crystal & system & functional & remark & result \\
\hline
a free-standing (101) film of 8 cation layers cut from polar orthorhombic (Pca21) ZrO2 & polar axis c, with 1 H2O taken up on each face and 1 × (H⁺ taken off on the positive face and H⁺ added on the negative face) per 37 Å² cell & r²SCAN+rVV10 & not checked against measurements & relaxation of the metal-layer spacing d_1,2 compared with the bulk crystal (first layer on the positive side of the polarization) -9.2 %; relaxation of the metal-layer spacing d_2,3 compared with the bulk crystal (first layer on the positive side of the polarization) 0.9 %; relaxation of the metal-layer spacing d_3,4 compared with the bulk crystal (first layer on the positive side of the polarization) 0.4 %; relaxation of the metal-layer spacing d_4,5 compared with the bulk crystal (first layer on the positive side of the polarization) -0.3 %; relaxation of the metal-layer spacing d_5,6 compared with the bulk crystal (first layer on the positive side of the polarization) -1.0 %; relaxation of the metal-layer spacing d_6,7 compared with the bulk crystal (first layer on the positive side of the polarization) 2.1 % \\
unsupported (001) nanosheet comprising 6 cationic layers of m-HfO$_2$ (P21/c) & 2 O removed per 26 Å² of each surface, with 2 F added in place of each & r²SCAN+rVV10 & not checked against measurements & percent change in the distance between cation planes 1 and 2 with respect to the bulk (counting inward from each surface and averaging the two) 1.5 %; percent change in the distance between cation planes 2 and 3 with respect to the bulk (counting inward from each surface and averaging the two) 0.0 %; percent change in the distance between cation planes 3 and 4 with respect to the bulk (counting inward from each surface and averaging the two) 0.0 % \\
free-standing (112) slab of tetragonal (P42/nmc) Hf$_{0.5}$Zr$_{0.5}$O$_2$ with 3 cation layers & hafnium and zirconium occupying alternate planes, nothing adsorbed, symmetry not allowed to lower, indexed using cell edges of 3.6, 3.6 and 5.2 Å & r²SCAN+rVV10 & this method missed its lab check; keeps its phase only while its symmetry is held & percent change in the distance between cation planes 1 and 2 with respect to the bulk (counting inward from each surface and averaging the two) -6.2 % \\